DFT results

orthorhombic Ga₅NiRh₆ [No. 71] was studied in DFT-r2SCAN, where its plasma frequency ωp equals 2.68 eV, its rms Fermi velocity ⟨v_F²⟩^(1/2) equals 4.05 ×10⁵ m/s, its ρ·λ equals 31.3 ×10⁻¹⁶ Ω m², its smallest principal plasma frequency equals 2.14 eV, its maximum Drude plasma frequency equals 3.44 eV and its product of bulk resistivity and mean free path (ρ0λ) along the optimal axis equals 20.1 ×10⁻¹⁶ Ω m².
Within DFT-r2SCAN, hexagonal Pt₂SbSn [No. 187] is found to have a Pt 5d projected DOS at the Fermi level (states/eV per Pt atom) of 0.26, a Sn 5s projected DOS at the Fermi level (states/eV per Sn atom) of 0.079, a Sn 5p projected DOS at the Fermi level (states/eV per Sn atom) of 0.28, a Sb 5s projected DOS at the Fermi level (states/eV per Sb atom) of 0.041 and a Sb 5p projected DOS at the Fermi level (states/eV per Sb atom) of 0.40.
tetragonal GaH₄K [No. 137] was studied in DFT-r2SCAN, where its shortest Ga–H bond length equals 1.58 angstrom and its shortest K–H bond length equals 2.90 angstrom.
HfZrZn2Al [Amm2] was studied in DFT-r2SCAN, where its principal EFG component Vzz at the Hf site equals -19.9 ×10²¹ V/m², its EFG asymmetry parameter η at the Hf site equals 0.12, its magnitude of CQ(Hf) equals 1620 MHz, its highest zero-field quadrupole resonance frequency of the Hf nuclei equals 347 MHz, its principal EFG component Vzz at the Zr site equals -7.25 ×10²¹ V/m² and its EFG asymmetry parameter η at the Zr site equals 0.15.
Within r²SCAN+SOC, monoclinic HgO₂ [No. 12] is found to have a r2SCAN-calculated gap including spin-orbit effects of 0.73 eV.
Within DFT-r2SCAN, La2Ag12Al5 [R-3m] is found to have a reflectivity for light of wavelength 450 nm of 54 %, a reflectivity for light of wavelength 550 nm of 61 %, a reflectivity for light of wavelength 633 nm of 64 % and a reflectivity for light of wavelength 650 nm of 65 %.
Within DFT-r2SCAN, La5Ni2Al3 [Cmcm] is found to have an abs. cross section per particle volume (small sphere in water, 400–700 nm) of 17 μm²/μm³ and an abs. cross section per particle volume (small sphere in water, 700–1350 nm) of 4.9 μm²/μm³.
tetragonal Bi₃Rh₄SbSr₂ [No. 115] was studied in DFT-r2SCAN, where its cell volume per atom equals 23.6 Å³/atom.
Within DFT-r2SCAN, hexagonal Ag₂GdZn₃ [No. 191] is found to have a principal EFG component Vzz at the Gd site of 7.71 ×10²¹ V/m², an EFG asymmetry parameter η at the Gd site of 0.00, a magnitude of CQ(Gd) of 237 MHz, a highest zero-field quadrupole resonance frequency of the Gd nuclei of 118 MHz, a principal EFG component Vzz at the Ag site of -6.12 ×10²¹ V/m² and an EFG asymmetry parameter η at the Ag site of 0.00.
rhombohedral Au₂Sb₃ [No. 166] was studied in r²SCAN+rVV10, where its CIELAB lightness L* equals 94, its color coordinate a* equals 0.00, its color parameter b* equals 1 and its CIE 1976 a,b chroma equals 1.
Within r²SCAN+rVV10, orthorhombic AuBaLaTe₃ [No. 62] is found to have a ΔEf of -1.53 eV/atom.
monoclinic Cu₂NiPt [No. 12] was studied in DFT-r2SCAN, where its elastic tensor component C44 equals 113 GPa, its elastic tensor component C55 equals 66.8 GPa, its elastic tensor component C66 equals 56.8 GPa, its elastic tensor component C15 equals 15.2 GPa, its elastic tensor component C25 equals 19.3 GPa and its elastic tensor component C35 equals -50.3 GPa.
Within r²SCAN+U, rhombohedral BiO₂W [No. 166] is found to have a principal EFG component Vzz at the Bi site of 106 ×10²¹ V/m², an EFG asymmetry parameter η at the Bi site of 0.01, a magnitude of CQ(Bi) of 1085 MHz, a highest zero-field quadrupole resonance frequency of the Bi nuclei of 181 MHz, a principal EFG component Vzz at the W site of 21.8 ×10²¹ V/m² and an EFG asymmetry parameter η at the W site of 0.09.
tetragonal Ba₂BrFeO₃ [No. 129] was studied in r²SCAN+U+rVV10, where its energy separation to the next valence band of the same spin equals 0.00 eV.
Within DFT-r2SCAN, tetragonal RhZr₅ [No. 123] is found to have an average net Bader charge per Zr atom of 0.38 e and an average net Bader charge per Rh atom of -1.72 e.
Within DFT-r2SCAN, rhombohedral Au₄InMg₂Y [No. 166] is found to have an elastic tensor component C11 of 147 GPa, an elastic tensor component C12 of 62.1 GPa, an elastic tensor component C13 of 66.8 GPa, an elastic tensor component C33 of 83.5 GPa, an elastic tensor component C44 of 27.4 GPa and an elastic tensor component C14 of -11.3 GPa.